Computed values

Crystal & Case & Functional & Remark & As–H bond length in charge state +3 [Å] & Harmonic As-H stretch frequency at charge +3 [cm^-1] & Anharmonic ν̃(As–H) stretch, charge state +3 [cm^-1] & Harmonic As–D stretching frequency, charge state +3 [cm^-1] & Anharmonic As-D stretch wavenumber at charge state +3 [cm^-1] \\
\hline
O vacancy with added H near the Al2O3/Ga-terminated GaAs(001) interface & 0.1 Å into the amorphous Al2O3 from interface 1, the upper cation-terminated (001) face of GaAs against Al2O3 & DFT (r2SCAN) & one site in one model; its depth differs with its charge; this method missed its lab check & 1.500 & 2244 & 2167 & 1598 & 1558 \\